Task: estimate the r2SCAN meta-GGA result for Ni2Y4C5 (Pmm2, orthorhombic).
Answer: volume 14.2 Å³/atom

Q: What does r2SCAN meta-GGA give for Li10Hf2MoN8 (P21/m)?
A: The mean electron mass is 5.80 m_e.